Formula  Space group  Case  Theory  Remark  Result
Nb (columbium)  Im-3m  carbon in an interstitial position (C(i)), in the energetically most favorable arrangement on its migration route  RPBE  the same calculation in PBEsol missed its lab check  algebraically smallest eigenvalue of Pij, the elastic dipole tensor (positive if the crystal expands) 6.8 eV; intermediate eigenvalue of the elastic dipole tensor (positive for lattice expansion) 6.8 eV; largest principal value of the elastic dipole tensor (positive for lattice expansion) 14.1 eV
InGaZnO4 (indium gallium zinc oxide)  P2/m  antisite zinc on the indium sublattice (ZnIn), ordered-cation model, ground-state structure for each q  HSE06  the supercell may bias an open shell's anisotropy; not checked against measurements  minimum principal component of the elastic dipole tensor for q = 0 (positive = expansive) -7.9 eV; P2 (q = 0), elastic dipole tensor eigenvalue with P1 ≤ P2 ≤ P3 (positive for expansion) -6.9 eV; P1 in the 0 charge state (elastic dipole principal values ordered P1 ≥ P2 ≥ P3, positive for dilatation of the crystal) -2.1 eV
C54-titanium disilicide  -  silicon vacancy (VSi)  r2SCAN  not checked against measurements  algebraically smallest eigenvalue of Pij, the elastic dipole tensor (positive if the crystal expands) -1.6 eV; intermediate eigenvalue of the elastic dipole tensor (positive for lattice expansion) -1.1 eV; largest principal value of the elastic dipole tensor (positive for lattice expansion) 2.2 eV
wurtzite gallium mononitride  -  phosphorus at the nitrogen position paired with the nitrogen vacancy (PN–VN), ground-state structure at each charge state q  HSE06  not checked against measurements  lowest diagonal component of the elastic dipole tensor in its principal axes, for charge state +1 and a Fermi level at the valence band edge (positive if it swells the crystal) 12.9 eV; intermediate principal component of the defect elastic dipole in charge state +1, Fermi energy at the valence-band maximum, positive for a defect that expands the host 18.1 eV; elastic dipole tensor, max. principal value (q = +1, EF at VBM, > 0 for expansion) 19.0 eV
cubic diamond (carbon)  -  substitutional nitrogen impurity paired with a native carbon interstitial (N(C)–C(i)), ground-state structure at each charge state q  DD-r2SCAN  -  minimum principal component of the elastic dipole tensor for q = 0 (positive = expansive) 11.8 eV; P2 (q = 0), elastic dipole tensor eigenvalue with P1 ≤ P2 ≤ P3 (positive for expansion) 13.8 eV; P1 in the 0 charge state (elastic dipole principal values ordered P1 ≥ P2 ≥ P3, positive for dilatation of the crystal) 61.1 eV
HfO2 (hafnium(IV) oxide)  Pca2_1  silicon at the hafnium position (SiHf), ground-state structure at each charge state q  HSE06  not checked against measurements  minimum principal component of the elastic dipole tensor for q = 0 (positive = expansive) -13.1 eV; P2 (q = 0), elastic dipole tensor eigenvalue with P1 ≤ P2 ≤ P3 (positive for expansion) -6.7 eV; P1 in the 0 charge state (elastic dipole principal values ordered P1 ≥ P2 ≥ P3, positive for dilatation of the crystal) 7.5 eV
A-lanthanum sesquioxide  -  aluminum at the lanthanum position paired with a native oxygen interstitial (Al(La)–O(i)), ground-state structure at each charge state q  DD-r2SCAN  the supercell may bias an open shell's anisotropy; not checked against measurements  lowest diagonal component of the elastic dipole tensor in its principal axes, for charge state +1 and a Fermi level at the valence band edge (positive if it swells the crystal) -10.9 eV; intermediate principal component of the defect elastic dipole in charge state +1, Fermi energy at the valence-band maximum, positive for a defect that expands the host -3.6 eV; elastic dipole tensor, max. principal value (q = +1, EF at VBM, > 0 for expansion) 6.8 eV
4H-carborundum  -  fluorine at the carbon position paired with nitrogen at the carbon position (FC–NC), ground-state structure at each charge state q  r2SCAN  not checked against measurements  minimum principal component of the elastic dipole tensor for q = 0 (positive = expansive) -8.2 eV; P2 (q = 0), elastic dipole tensor eigenvalue with P1 ≤ P2 ≤ P3 (positive for expansion) 5.9 eV; P1 in the 0 charge state (elastic dipole principal values ordered P1 ≥ P2 ≥ P3, positive for dilatation of the crystal) 25.9 eV
θ-tantalum(III) nitride  -  iridium at the tantalum position (IrTa)  PBEsol  not checked against measurements  algebraically smallest eigenvalue of Pij, the elastic dipole tensor (positive if the crystal expands) 2.2 eV; intermediate eigenvalue of the elastic dipole tensor (positive for lattice expansion) 2.2 eV; largest principal value of the elastic dipole tensor (positive for lattice expansion) 3.0 eV
beta-gallium sesquioxide  C2/m  chlorine in an interstitial position (Cl(i)), in the energetically most favorable arrangement on its migration route  r2SCAN  a rival form or path lies close; not checked against measurements  lowest diagonal component of the elastic dipole tensor in its principal axes, for charge state -1 and a Fermi level at the valence band edge (positive if it swells the crystal) 15.5 eV; intermediate principal component of the defect elastic dipole in charge state -1, Fermi energy at the valence-band maximum, positive for a defect that expands the host 19.9 eV; elastic dipole tensor, max. principal value (q = -1, EF at VBM, > 0 for expansion) 25.1 eV
cubic boron nitride  -  hydrogen in an interstitial position (H(i)), ground-state structure at each charge state q  r2SCAN  not checked against measurements  minimum principal component of the elastic dipole tensor for q = 0 (positive = expansive) 4.3 eV; P2 (q = 0), elastic dipole tensor eigenvalue with P1 ≤ P2 ≤ P3 (positive for expansion) 4.3 eV; P1 in the 0 charge state (elastic dipole principal values ordered P1 ≥ P2 ≥ P3, positive for dilatation of the crystal) 29.5 eV
α-aluminum(III) oxide  R-3c  silver at the aluminum position (AgAl), ground-state structure at each charge state q  DD-r2SCAN  the supercell may bias an open shell's anisotropy; not checked against measurements  lowest diagonal component of the elastic dipole tensor in its principal axes, for charge state -1 and a Fermi level at the valence band edge (positive if it swells the crystal) 11.5 eV; intermediate principal component of the defect elastic dipole in charge state -1, Fermi energy at the valence-band maximum, positive for a defect that expands the host 21.9 eV; elastic dipole tensor, max. principal value (q = -1, EF at VBM, > 0 for expansion) 27.2 eV
wurtzite ZnO  P63mc  Mo on Zn's site, in its lowest form at each charge  DD-r2SCAN  not checked against measurements  lowest diagonal component of the elastic dipole tensor in its principal axes, for charge state +3 and a Fermi level at the valence band edge (positive if it swells the crystal) 11.8 eV; intermediate principal component of the defect elastic dipole in charge state +3, Fermi energy at the valence-band maximum, positive for a defect that expands the host 19.3 eV; elastic dipole tensor, max. principal value (q = +3, EF at VBM, > 0 for expansion) 19.7 eV
rutile germanium(IV) oxide  -  ruthenium in an interstitial position (Ru(i)), in the energetically most favorable arrangement on its migration route  PBEsol  a rival form or path lies close; not checked against measurements  lowest diagonal component of the elastic dipole tensor in its principal axes, for charge state +2 and a Fermi level at the valence band edge (positive if it swells the crystal) 17.1 eV; intermediate principal component of the defect elastic dipole in charge state +2, Fermi energy at the valence-band maximum, positive for a defect that expands the host 19.6 eV; elastic dipole tensor, max. principal value (q = +2, EF at VBM, > 0 for expansion) 41.0 eV
wurtzite AlN  P63mc  vacancy of Al next to a vacancy of N, in its lowest form at each charge  DD-r2SCAN  not checked against measurements  lowest diagonal component of the elastic dipole tensor in its principal axes, for charge state -1 and a Fermi level at the valence band edge (positive if it swells the crystal) -2.4 eV; intermediate principal component of the defect elastic dipole in charge state -1, Fermi energy at the valence-band maximum, positive for a defect that expands the host 10.9 eV; elastic dipole tensor, max. principal value (q = -1, EF at VBM, > 0 for expansion) 11.2 eV
beta-trisilicon tetranitride  P6_3/m  chromium at the silicon position (CrSi), ground-state structure at each charge state q  DD-r2SCAN  the supercell may bias an open shell's anisotropy; not checked against measurements  minimum principal component of the elastic dipole tensor for q = 0 (positive = expansive) 5.0 eV; P2 (q = 0), elastic dipole tensor eigenvalue with P1 ≤ P2 ≤ P3 (positive for expansion) 8.4 eV; P1 in the 0 charge state (elastic dipole principal values ordered P1 ≥ P2 ≥ P3, positive for dilatation of the crystal) 9.9 eV